{"formula": "WGeSi", "sg": "Cmcm", "case": "(001) surface, slab thickness = 4.6 Å", "xc": "PBE", "mean distance to the nearest neighbour [Å]": 2.552, "distance between the film's outermost nuclei [Å]": 3.577, "shortest distance between two atoms [Å]": 2.481}
{"formula": "WCoB", "sg": "Pnma", "case": "(001) surface, slab thickness = 13.1 Å", "xc": "PBEsol", "mean distance to the nearest neighbour [Å]": 2.147, "distance between the film's outermost nuclei [Å]": 11.83, "shortest distance between two atoms [Å]": 2.013}
{"formula": "Li6SbAs", "sg": "R-3m", "case": "(10-10) surface, slab thickness = 5.2 Å", "xc": "PBEsol", "mean distance to the nearest neighbour [Å]": 2.494, "distance between the film's outermost nuclei [Å]": 3.944, "shortest distance between two atoms [Å]": 2.378}
{"formula": "MoSi2-type FeAl2", "sg": "I4/mmm", "case": "(100) surface, slab thickness = 5.9 Å", "xc": "PBEsol", "remark": "doubtful", "mean distance to the nearest neighbour [Å]": 2.443, "distance between the film's outermost nuclei [Å]": 4.500, "shortest distance between two atoms [Å]": 2.397}